Simulation summary

Q: What does HSE06+D3 give for rhombohedral chromium(II) hydride (CrH2) (space group R-3m, no. 166)?
A: The volumetric mass density is 4.18 g/cm^3 and the formation energy with respect to competing phases is 33 meV per atom.

Task: estimate the r²SCAN+rVV10 result for CdTeSe (space group P213).
Answer: volumetric mass density 6.42 g/cm^3, formation energy with respect to competing phases 101 meV per atom and cohesive energy 2.55 eV per atom